Simulation summary

## F⁻ formation from gas-phase SiHF⁻ by neutral loss of SiH
ωB97M-V//ωB97X-D3(BJ) results
remark: not checked against measurements
0 K dissociation energy: 3.50 eV

## reaction AlCl(PH3)⁺(g) → AlCl(g) + PH3⁺(g)
ωB97M-V//ωB97X-D3(BJ) results
remark: not checked against measurements
0 K dissociation energy: 2.20 eV